Simulation summary

Formula, Space group, System, Functional, Average volume per atom [Å³ per atom]
In4BiSb3, P-43m, -, CAM-B3LYP, 35
GaZnMgAgS4, I-4, -, HSE, 21
ZrCu4Te4, I-42m, -, GGA-PBEsol, 24
Sc3CuIn3Si2, P-62m, -, BEEF-vdW, 20
InAsO4, I4_1/amd, -, MS2, 12
InCd2LiTe2Se2, Fmm2, -, AM05, 31
NiAu2CuSn2, Immm, +0.75% uniaxial strain along [001], r²SCAN, 18
HfMgN2, I4_1/amd, uniaxially strained by +3.6% along [100], GGA-PBEsol, 11